Simulation summary

Within r²SCAN, Si7C5Ge2 [I-4m2] is found to have a ΔE$_f$ of 0.1 eV/atom. Within SevenNet-0 (machine-learned potential), Al$_4$NiIrRu$_4$ [P4mm, tetragonal] is found to have a ΔE$_f$ of -0.6 eV/atom. Within HSE, Zn$_3$HgCd$_2$S$_6$ [Pm, monoclinic] is found to have a ΔE$_f$ of -0.8 eV/atom. Ge$_4$Zn$_2$O$_4$Br$_3$Cl [P1, triclinic] was studied in rev-vdW-DF2, where its ΔE$_f$ equals -1.2 eV/atom. WNbS$_2$Se$_2$ [C2/m, monoclinic] was studied in r²SCAN+SOC (remark: doubtful: it includes the strain energy of another functional's geometry), where its ΔE$_f$ equals -0.9 eV/atom. AlAgYLa [F-43m, cubic] was studied in GGA-PBEsol, where its ΔE$_f$ equals -0.3 eV/atom. Pd$_4$Cu$_4$Fe [I4/mmm, tetragonal] was studied in GGA-PBEsol, where its ΔE$_f$ equals -0.1 eV/atom. Within MACE-MPA-0+D3(BJ) (machine-learned potential), Cd$_4$MgTe$_5$ [R3m, rhombohedral] is found to have a ΔE$_f$ of -0.4 eV/atom. Within GGA-PBEsol, PtAl$_3$Cu$_2$Ti$_4$ [Amm2, orthorhombic] is found to have a ΔE$_f$ of -0.4 eV/atom. KRb2Ag3O6 [P2/m] was studied in r²SCAN, where its ΔE$_f$ equals -0.8 eV/atom. Within PET-OMat-S (machine-learned potential), Fe6PtPdNi4 [P4mm] is found to have a ΔE$_f$ of -0.1 eV/atom. Within MACE-MPA-0 (machine-learned potential), WPd2Ag [P4/mmm] is found to have a ΔE$_f$ of 0.0 eV/atom. Within LDA, BaSr2Ru3O9 [R3m] (remark: doubtful: it includes the strain energy of another functional's geometry) is found to have a ΔE$_f$ of -2.3 eV/atom. Fe2Pd8Sb [C2/m] was studied in PET-OMat-S (machine-learned potential), where its ΔE$_f$ equals -0.2 eV/atom. Sr3Cu2In4 [C2/m] was studied in PET-MAD-S 1.6 (machine-learned potential), where its ΔE$_f$ equals -0.4 eV/atom. Ta$_4$Se$_3$S$_3$ [Pm, monoclinic] was studied in BEEF-vdW, where its ΔE$_f$ equals -0.8 eV/atom. Within SevenNet-0 (machine-learned potential), PtPdCa$_2$O$_6$ [P312, trigonal] is found to have a ΔE$_f$ of -1.5 eV/atom. Within HSE, Ag$_3$IrY$_4$ [P4/mmm, tetragonal] (remark: doubtful: it includes the strain energy of another functional's geometry) is found to have a ΔE$_f$ of -0.5 eV/atom. AlCu$_8$ [I4/mmm, tetragonal] was studied in HSE (remark: doubtful: it includes the strain energy of another functional's geometry), where its ΔE$_f$ equals -0.1 eV/atom. Au$_2$V$_4$CN [P-3m1, trigonal] was studied in PET-OMat-S (machine-learned potential), where its ΔE$_f$ equals -0.6 eV/atom. Within r²SCAN+rVV10, PdNi2Sn4 [C2/m] is found to have a ΔE$_f$ of -0.3 eV/atom. Within r²SCAN, MgBa$_8$ [I4/mmm, tetragonal] is found to have a ΔE$_f$ of 0.0 eV/atom. Pt2Ni2Cu5Al [C2] was studied in SevenNet-l3i5 (machine-learned potential), where its ΔE$_f$ equals -0.2 eV/atom. Within MACE-MPA-0 (machine-learned potential), Sn$_2$HfIn$_4$O$_{12}$ [P1, triclinic] is found to have a ΔE$_f$ of -2.0 eV/atom.